Within DFT (PBEsol), AgInSeTe (space group #9) is found to have a θD from the mean sound velocity of 166.9 K.
Within PBEsol+U, HfZrRh2As2 (space group #115) is found to have a θD from the mean sound velocity of 325.8 K.
Within DFT (PBEsol), ScAsS3 (space group R3c) is found to have a θD from the mean sound velocity of 267.1 K.
Fr2GeCl4 (space group #139) was studied in DFT (PBEsol), where its θD from the mean sound velocity equals 139.9 K.
CaZn2O3 (space group #71) was studied in DFT (PBEsol), where its θD from the mean sound velocity equals 467.8 K and its direction-averaged hole mass mh (harmonic mean) equals 1.107 m_e.
Within DFT (PBEsol), Cd3Al2Se6 (space group #146) is found to have a θD from the mean sound velocity of 196.7 K.
Within DFT (PBEsol), M-type LuTaO4 (space group #15) is found to have a θD from the mean sound velocity of 413.9 K.
Within Stillinger-Weber (force field), CdHgZn2Se4 (space group #8) is found to have a θD from the mean sound velocity of 231.2 K.